First-principles data

r2SCAN meta-GGA gives Ti4Ni15Ga (P4/mmm) a shortest Ti–Ni bond length of 2.49 Å, a shortest Ni–Ga bond length of 2.50 Å and a smallest nickel–nickel separation d$_{min}$ of 2.50 Å.

r2SCAN meta-GGA gives Ti$_{6}$Ga$_{2}$P (#189) a shortest Ti–P bond length of 2.45 Å and a shortest Ti–Ga bond length of 2.63 Å.

r2SCAN meta-GGA gives DyMgIn (P-62m) a shortest Mg–In bond length of 2.91 Å and a shortest Dy–In bond length of 3.22 Å.

r2SCAN meta-GGA predicts that Mn21Si2C6 (R3) has a shortest Mn–C bond length of 2.03 Å, a smallest manganese–manganese separation d$_{min}$ of 2.38 Å and a shortest Mn–Si bond length of 2.38 Å.

r2SCAN meta-GGA predicts that Y11Mg9Ag4 (Cmmm) has a shortest Y–Ag bond length of 2.97 Å, a shortest Mg–Ag bond length of 3.16 Å, a smallest magnesium–magnesium separation d$_{min}$ of 3.20 Å and a shortest Y–Mg bond length of 3.27 Å.

r2SCAN meta-GGA gives Sr$_{2}$Au$_{4}$Ge$_{3}$Bi (#115) a shortest Au–Ge bond length of 2.49 Å, a shortest Au–Bi bond length of 2.88 Å and a shortest Sr–Au bond length of 3.45 Å.

r2SCAN meta-GGA gives Sc$_{3}$Ir$_{2}$In (#123) a shortest Sc–Ir bond length of 2.76 Å and a smallest indium–indium separation d$_{min}$ of 3.14 Å.

r2SCAN+U gives Li4NiWO6 (C2) a shortest W–O bond length of 1.92 Å, a shortest Li–O bond length of 2.06 Å and a shortest Ni–O bond length of 2.06 Å.

r2SCAN+rVV10 gives Th$_{5}$GeSe$_{4}$ (#71) a shortest Th–Ge bond length of 2.96 Å and a shortest Th–Se bond length of 2.96 Å.

r2SCAN meta-GGA predicts that ZnInAl (#6) has a shortest Zn–Al bond length of 2.51 Å and a shortest In–Al bond length of 2.88 Å.

r2SCAN meta-GGA gives Cu$_{2}$ZrSe$_{2}$S (#12) a shortest Cu–S bond length of 2.28 Å, a shortest Cu–Se bond length of 2.38 Å and a shortest Zr–S bond length of 2.43 Å.

r2SCAN+rVV10 predicts that LaAuTe$_{2}$ (#57) has a shortest Au–Te bond length of 2.68 Å and a shortest La–Te bond length of 3.24 Å.

r2SCAN+rVV10 predicts that KSrBr$_{3}$ (#148) has a shortest Sr–Br bond length of 3.02 Å and a shortest K–Br bond length of 3.21 Å.

r2SCAN meta-GGA gives Mg$_{5}$Au$_{6}$ (#71) a shortest Mg–Au bond length of 2.70 Å.

r2SCAN meta-GGA gives Tl$_{4}$Ra$_{3}$O$_{9}$ (#155) a shortest Tl–O bond length of 2.22 Å and a shortest Ra–O bond length of 2.77 Å.

r2SCAN meta-GGA gives Pt2NiGa (I4/mmm) a shortest Pt–Ga bond length of 2.65 Å and a shortest Pt–Ni bond length of 2.65 Å.